| Crystal | Space group | Functional | Result |
|---|---|---|---|
| NiFeS4 | P21/c | r2SCAN shifted to the HSE06 gap | refractive index at 589 nm for light polarized at 26° to a 3.80; refractive index along the b axis at 589 nm 3.91; refractive index (589 nm, 26° from c) 3.93 |
| SbPO4 | Pnma | r2SCAN+rVV10 shifted to the HSE06 gap | index of refraction for a-polarized light (589 nm) 1.89; refractive index along the b axis at 589 nm 1.99; refractive index n_c at 589 nm 1.87 |
| ZrBr2Cl2 | P2/c | r2SCAN+rVV10 shifted to the HSE06 gap | refractive index (589 nm, 34° from c) 1.95; refractive index along the b axis at 589 nm 2.08; refractive index at 589 nm for light polarized at 48° to a 2.16 |
| Ag2BaSiTe2Se2 | C2 | r2SCAN+rVV10 shifted to the HSE06 gap | refractive index along the b axis at 589 nm 2.91; refractive index at 589 nm for light polarized at 27° to a 3.07; refractive index (589 nm, 15° from c) 3.25 |
| AlBiBaS4 | P21/m | r2SCAN+rVV10 shifted to the HSE06 gap | refractive index along the b axis at 589 nm 2.68; n(589 nm) for E ⊥ bc 2.76; refractive index n_c at 589 nm 2.80 |
| KOsBr6 | C2/c | r2SCAN+rVV10 shifted to the HSE06 gap | n(589 nm) for E ⊥ bc 2.80; refractive index along the b axis at 589 nm 2.71; refractive index n_c at 589 nm 3.09 |
| TcMg2N3 | P-1 | r2SCAN shifted to the HSE06 gap | refractive index (589 nm, 39° from c) 2.98; refractive index (589 nm, 55° from c) 3.42; refractive index at 589 nm for light polarized at 17° to a 4.03 |
| TiTl2Cl5F | I4mm | r2SCAN+rVV10 shifted to the HSE06 gap | refractive index at 589 nm (E ⊥ c) 2.20; refractive index n_c at 589 nm 2.15 |
| CeLiNa2F8 | P2/m | r2SCAN shifted to the HSE06 gap | refractive index along the b axis at 589 nm 1.49; refractive index (589 nm, 27° from c) 1.55; refractive index at 589 nm for light polarized at 15° to a 1.67 |
| K4Na2Fe(HF2)3F6 | P2 | r2SCAN+U shifted to the HSE06 gap | refractive index (589 nm, 35° from c) 1.40; refractive index along the b axis at 589 nm 1.40; refractive index at 589 nm for light polarized at 39° to a 1.42 |
| CsTl2SF | P21/m | r2SCAN+rVV10 shifted to the HSE06 gap | refractive index at 589 nm for light polarized at 23° to a 2.37; refractive index along the b axis at 589 nm 3.00; refractive index (589 nm, 12° from c) 3.18 |
| Li2NaBO3 | P21/c | r2SCAN shifted to the HSE06 gap | refractive index (589 nm, 52° from c) 1.54; refractive index along the b axis at 589 nm 1.56; refractive index at 589 nm for light polarized at 36° to a 1.58 |
| CsTbCdCl6 | P312 | r2SCAN+rVV10 shifted to the HSE06 gap | refractive index at 589 nm (E ⊥ c) 1.68; refractive index n_c at 589 nm 1.67 |
| alpha-InI3O9 | - | r2SCAN shifted to the HSE06 gap | refractive index at 589 nm (E ⊥ c) 2.04; refractive index n_c at 589 nm 1.87 |
| KCoVSe3 | P21/m | r2SCAN shifted to the HSE06 gap | refractive index at 589 nm for light polarized at 57° to a 2.95; refractive index along the b axis at 589 nm 2.74; refractive index (589 nm, 33° from c) 2.64 |
| N2H7ZnPO4 | P21/c | r2SCAN+rVV10 shifted to the HSE06 gap | refractive index at 589 nm for light polarized nearly perpendicular to the ab plane 1.59; refractive index along the b axis at 589 nm 1.59; refractive index at 589 nm for light polarized at 4° to a 1.60 |
| KAsBrF3 | P-1 | r2SCAN shifted to the HSE06 gap | refractive index at 589 nm for light polarized at 50° to a 1.62; refractive index (589 nm, 27° from c) 1.80; refractive index at 589 nm for light polarized at 28° to b 1.83 |
| ordered CaBr0.5Cl1.5 | C2/m | r2SCAN+rVV10 shifted to the HSE06 gap | refractive index (589 nm, 14° from c) 1.70; refractive index along the b axis at 589 nm 1.74; refractive index at 589 nm for light polarized at 45° to a 1.74 |
| Cr3Li3SiO8 | R-3m | r2SCAN+U shifted to the HSE06 gap | refractive index at 589 nm (E ⊥ c) 2.03; refractive index n_c at 589 nm 1.84 |
| CuSnS2O8 | P-1 | r2SCAN shifted to the HSE06 gap | refractive index at 589 nm for light polarized at 51° to b 1.79; refractive index (589 nm, 52° from c) 1.86; refractive index at 589 nm for light polarized at 24° to a 1.90 |
| La10Se19 | P42/n | r2SCAN+rVV10 shifted to the HSE06 gap | refractive index at 589 nm (E ⊥ c) 4.47; refractive index n_c at 589 nm 3.12 |
| In2PrTlI6 | R3 | r2SCAN+rVV10 shifted to the HSE06 gap | refractive index at 589 nm (E ⊥ c) 2.46; refractive index n_c at 589 nm 2.34 |
| UO5As | C2/c | r2SCAN+U shifted to the HSE06 gap | refractive index along the b axis at 589 nm 1.83; n(589 nm) for E ⊥ bc 1.85; refractive index n_c at 589 nm 1.97 |
| LiSH | Pmc21 | r2SCAN shifted to the HSE06 gap | index of refraction for a-polarized light (589 nm) 1.77; refractive index along the b axis at 589 nm 1.80; refractive index n_c at 589 nm 1.80 |
| Bi2Rb2S3F2 | C2/m | r2SCAN+rVV10 shifted to the HSE06 gap | refractive index (589 nm, 14° from c) 2.28; refractive index at 589 nm for light polarized at 19° to a 3.39; refractive index along the b axis at 589 nm 3.47 |
| YPbCsBr6 | P312 | r2SCAN shifted to the HSE06 gap with spin–orbit coupling | refractive index at 589 nm (E ⊥ c) 1.92; refractive index n_c at 589 nm 1.87 |
| C16H20Mo6N6NiO22 | P-1 | r2SCAN+rVV10 shifted to the HSE06 gap | refractive index at 589 nm for light polarized at 34° to a 1.90; refractive index at 589 nm for light polarized at 45° to b 2.13; refractive index (589 nm, 21° from c) 2.22 |
| GdPSe2S2 | P-1 | r2SCAN+rVV10 shifted to the HSE06 gap | refractive index (589 nm, 24° from c) 2.49; refractive index at 589 nm for light polarized at 28° to b 2.61; refractive index at 589 nm for light polarized at 14° to a 2.69 |
| InLa5Te8 | I-4 | r2SCAN+rVV10 shifted to the HSE06 gap | refractive index at 589 nm (E ⊥ c) 4.11; refractive index n_c at 589 nm 4.03 |
| CuBi2SbSe5 | Cmc21 | r2SCAN+rVV10 shifted to the HSE06 gap | index of refraction for a-polarized light (589 nm) 5.12; refractive index along the b axis at 589 nm 5.06; refractive index n_c at 589 nm 4.58 |
| V2OF7 | Pc | r2SCAN+U+rVV10 shifted to the HSE06 gap | refractive index along the b axis at 589 nm 1.83; refractive index at 589 nm for light polarized at 30° to a 1.85; refractive index (589 nm, 46° from c) 1.96 |
| K2VO8P2 | P4bm | r2SCAN+U shifted to the HSE06 gap | refractive index at 589 nm (E ⊥ c) 1.60; refractive index n_c at 589 nm 1.70 |